* CdZn₃O₄ (P3m1), (112̄0) facet, 6.6 Å film: LDA (remark: doubtful: it includes the strain energy of another functional's geometry) surface energy 1.01 J/m2
* CuAgInSn (P3m1), (112̄0) facet, 4.3 Å film: revPBE work function 4.10 eV
* Ga₂AlP₂As (P3m1), (112̄0) facet, 3.9 Å film: HSE06@PBE calculated band gap 2.57 eV
* MoSeTe (Pm), atomically thin sheet, 1 layer: PBE+D3(BJ) formation energy -0.36 eV/atom
* In₃Al₃P₂Sb₄ (P3m1), neutral Al_In (site 1 of 3), 36-atom cell, from the pure elements: PBEsol formation energy -0.22 eV
* Ti₂CN (R3̄m), neutral V_Ti, 28-atom cell, from the pure elements: SevenNet-0 (machine-learned potential) formation energy 5.28 eV
* Pb₃Si₃N₈ (C2), S_N (site 1 of 4), 6.25% S: r²SCAN lattice constant a 9.872 Å, lattice constant b 7.425 Å, lattice constant c 6.897 Å, mean distance from the doped site to its 2 nearest neighbours 2.270 Å, change in volume per atom 5.149 %
* Sn₃SiGe₄ (P3m1): r²SCAN density of states within about 0.4 eV of the Fermi level 0.061 states/eV per atom